We ran r2SCAN on ZrGaAl2 intermetallic [I4/mmm, tetragonal] and found that its electronic density of states near the Fermi level (within about 0.4 eV) is 0.305 states/eV per atom.